When CoTi2Ge2 (P4/mbm) is calculated with HSE06 hybrid DFT (remark: doubtful: it includes the strain energy of another functional's geometry), the ΔH_f is -0.5 eV atom⁻¹.
When Pt4NiAl5 (Cmmm) is calculated with PET-OMat-S (machine-learned potential), the ΔH_f is -0.9 eV atom⁻¹.
When Mg2Sn2GeO8 (C2/m) is calculated with HSE06 hybrid DFT, the ΔH_f is -1.9 eV atom⁻¹.
We ran HSE06 hybrid DFT on Zr4RuOs3Fe4Sn4 (P-43m) and found that its ΔH_f is -0.2 eV atom⁻¹.
We ran r²SCAN+SOC on YScSi3Ge3 (C2/m) (remark: doubtful: it includes the strain energy of another functional's geometry) and found that its ΔH_f is -0.4 eV atom⁻¹.
When CoPTe (Pmn2_1) is calculated with PET-OMat-S (machine-learned potential), the ΔH_f is -0.3 eV atom⁻¹.
We ran MS1 on Na3Pb2Cl8 (P-1) (remark: doubtful: it includes the strain energy of another functional's geometry) and found that its ΔH_f is -1.4 eV atom⁻¹.
We ran PET-OMat-S (machine-learned potential) on Sc8As3Se4 (C2/m) and found that its ΔH_f is -1.4 eV atom⁻¹.
We ran r2SCAN meta-GGA on ordered Hf0.5Ti0.5Ni (P2_1/m) and found that its ΔH_f is -0.5 eV atom⁻¹.
When ordered Cs0.75Rb0.25F2 (Immm) is calculated with HSE06 hybrid DFT, the ΔH_f is -1.5 eV atom⁻¹.
When Ca6SeTe2S3 (C2) is calculated with DFT (PBEsol), the ΔH_f is -1.9 eV atom⁻¹.
We ran DFT (PBEsol) on Ca6HfSe8 (Fm-3m) and found that its ΔH_f is -1.9 eV atom⁻¹.